Computed values

aqueous-phase [Ni(C2H4NO2)3]−, octahedral, triplet, ligand bound by 3 amine N and 3 carboxyl O; ligand, in any protonation state: glycinate by B3LYP-D4/C-PCM with 12 explicit outer waters → mean nickel–carboxyl oxygen bond length 2.102 Å, mean nickel–amine nitrogen bond length 2.110 Å, count of donated hydrogen bonds to outer-sphere water 3, number of H-bonds accepted from outer-shell waters 10